Q: What does HSE06 give for rhombohedral P3RbZn4 in R-3m, rhombohedral (in the KZn4P3 lattice)?
A: The computed band-gap energy is 0.97 eV.

Q: What does SCAN give for MnO in Cm?
A: The total magnetic moment per atom is 0.00 Bohr magnetons per atom.